Calculated properties

| Formula | Space group | Theory | Result |
|---|---|---|---|
| orthorhombic Nb2Zn2Al | Cmmm | r2SCAN | Zn–Zn nearest-neighbor distance 2.46 Å; nearest-neighbour Zn–Al distance 2.58 Å; Nb–Nb nearest-neighbor distance 2.72 Å |
| orthorhombic La(SeO3)Cl | Pnma | r2SCAN | nearest-neighbour Se–O distance 1.68 Å; nearest-neighbour La–O distance 2.35 Å; nearest-neighbour La–Cl distance 2.88 Å |
| rhombohedral Hf2C | R-3m | r2SCAN | nearest-neighbour Hf–C distance 2.27 Å |
| tetragonal NbV3Cr4 | P4/mmm | r2SCAN | nearest-neighbour V–Cr distance 2.57 Å; nearest-neighbour Nb–Cr distance 2.63 Å |
| LiBa3Mo2O9 | P-3m1 | r2SCAN+U | nearest-neighbour Mo–O distance 1.86 Å; nearest-neighbour Li–O distance 2.18 Å; nearest-neighbour Ba–O distance 2.84 Å |
| cubic V6NiPd | Pm-3 | r2SCAN | V–V nearest-neighbor distance 2.31 Å; nearest-neighbour V–Ni distance 2.63 Å; nearest-neighbour V–Pd distance 2.65 Å |
| orthorhombic Rh5PtGa6 | Immm | r2SCAN | nearest-neighbour Rh–Ga distance 2.59 Å; nearest-neighbour Pt–Ga distance 2.66 Å |
| monoclinic Na2In2TeS3 | C2 | r2SCAN+rVV10 | nearest-neighbour In–S distance 2.46 Å; nearest-neighbour Na–S distance 2.75 Å; nearest-neighbour In–Te distance 2.77 Å |
| monoclinic K2YPuS4 | P2/m | r2SCAN+rVV10 | nearest-neighbour Y–S distance 2.76 Å; nearest-neighbour Pu–S distance 2.81 Å; nearest-neighbour K–S distance 3.16 Å |
| hexagonal Hf3Pd2CuAl3 | P-62m | r2SCAN | nearest-neighbour Cu–Al distance 2.49 Å; nearest-neighbour Pd–Al distance 2.70 Å; nearest-neighbour Hf–Pd distance 2.79 Å |
| MoCr4Al | F-43m | r2SCAN | Cr–Cr nearest-neighbor distance 2.37 Å; nearest-neighbour Cr–Al distance 2.79 Å; nearest-neighbour Mo–Cr distance 2.79 Å |
| cubic MgAuBi | F-43m | r2SCAN+rVV10 | nearest-neighbour Au–Bi distance 2.86 Å; nearest-neighbour Mg–Au distance 2.86 Å |
| triclinic Rb7Cu3O8 | P1 | r2SCAN | nearest-neighbour Cu–O distance 1.81 Å; nearest-neighbour Rb–O distance 2.67 Å |
| tetragonal LaSc3Zn4 | P4/mmm | r2SCAN | nearest-neighbour Sc–Zn distance 2.86 Å; nearest-neighbour La–Zn distance 3.12 Å |
| tetragonal Hf9In2Ga | P4/mmm | r2SCAN | nearest-neighbour Hf–Ga distance 3.03 Å; Hf–Hf nearest-neighbor distance 3.03 Å; nearest-neighbour Hf–In distance 3.10 Å |
| monoclinic Ag4Sb3Te8 | C2/m | r2SCAN+rVV10 | nearest-neighbour Ag–Te distance 2.74 Å; nearest-neighbour Sb–Te distance 2.97 Å |
| orthorhombic CdSe | Pmmn | r2SCAN+rVV10 | nearest-neighbour Cd–Se distance 2.61 Å |
| tetragonal Tb2Cu2In | P4/mbm | r2SCAN | Cu–Cu nearest-neighbor distance 2.53 Å; nearest-neighbour Tb–Cu distance 2.88 Å; nearest-neighbour Cu–In distance 3.00 Å |
| K6Mn3Br14 | P3 | r2SCAN+U+rVV10 | nearest-neighbour Mn–Br distance 2.48 Å; nearest-neighbour K–Br distance 3.20 Å |
| tetragonal CaPt3P | I4mm | r2SCAN | nearest-neighbour Pt–P distance 2.21 Å; nearest-neighbour Ca–Pt distance 2.96 Å |
| Ba6P2N | P21/c | r2SCAN+rVV10 | nearest-neighbour Ba–N distance 2.62 Å; nearest-neighbour Ba–P distance 3.23 Å |
| monoclinic Pm2ScRhO6 | P21/c | r2SCAN | nearest-neighbour Rh–O distance 2.05 Å; nearest-neighbour Sc–O distance 2.07 Å; nearest-neighbour Pm–O distance 2.33 Å |
| C17H21N | P-1 | r2SCAN+rVV10 | nearest-neighbour C–H distance 1.08 Å; C–C nearest-neighbor distance 1.39 Å; nearest-neighbour C–N distance 1.45 Å |
| monoclinic K2ErBiTe4 | P2/m | r2SCAN+rVV10 | nearest-neighbour Er–Te distance 3.07 Å; nearest-neighbour Bi–Te distance 3.14 Å; nearest-neighbour K–Te distance 3.46 Å |
| cubic TaRuRhIn | F-43m | r2SCAN | nearest-neighbour Ru–In distance 2.75 Å; nearest-neighbour Ta–Rh distance 2.75 Å; nearest-neighbour Ta–Ru distance 2.75 Å |
| monoclinic Ce3AsS5Cl2 | Cc | r2SCAN | nearest-neighbour As–S distance 2.27 Å; nearest-neighbour Ce–S distance 2.80 Å; nearest-neighbour Ce–Cl distance 2.88 Å |
| tetragonal Ca2Rh2GeSi | P4mm | r2SCAN | nearest-neighbour Rh–Si distance 2.40 Å; nearest-neighbour Rh–Ge distance 2.52 Å; nearest-neighbour Ca–Rh distance 3.04 Å; nearest-neighbour Ca–Ge distance 3.06 Å |
| orthorhombic AgGe2SbTe4 | Fmm2 | r2SCAN+rVV10 | nearest-neighbour Ge–Te distance 2.81 Å; nearest-neighbour Sb–Te distance 2.85 Å; nearest-neighbour Ag–Te distance 2.86 Å |
| tetragonal Ba2Cu3CmO6 | P4/mmm | r2SCAN+U | nearest-neighbour Cu–O distance 1.81 Å; Cm–O nearest-neighbor distance 2.47 Å; nearest-neighbour Ba–O distance 2.79 Å |
| monoclinic HoYO2Te | P21/m | r2SCAN | nearest-neighbour Ho–O distance 2.20 Å; nearest-neighbour Y–O distance 2.24 Å; nearest-neighbour Y–Te distance 3.15 Å |
| rhombohedral Ba2CuAu6Ge | R-3m | r2SCAN | nearest-neighbour Au–Ge distance 2.53 Å; nearest-neighbour Cu–Au distance 2.53 Å; nearest-neighbour Ba–Au distance 3.53 Å |
| tetragonal WNi14Ge | P4/mmm | r2SCAN | Ni–Ni nearest-neighbor distance 2.47 Å; nearest-neighbour Ni–Ge distance 2.50 Å; nearest-neighbour W–Ni distance 2.50 Å |